Task: estimate the r²SCAN result for Ca2HfSnPN3 in Pm.
Answer: average distance from the Hf site to its 3 nearest neighbors 2.128 angstrom